Simulation summary

[LAK + Landauer transport] H at the Σ5 (210)[001] symmetric tilt grain boundary in fcc Al, interstitial, 2.8 solute atoms per nm² (remark: the same calculation in r2SCAN missed its lab check on pure metals' clean boundaries; may not be converged): change in specific resistance relative to the clean grain boundary = 0.053 fΩ m², Sharvin-corrected specific resistance = 0.503 fΩ m², average probability of electron reflection = 41.0 %, Landauer conductance divided by cross-sectional area = 0.8162 ×10¹⁵ S/m²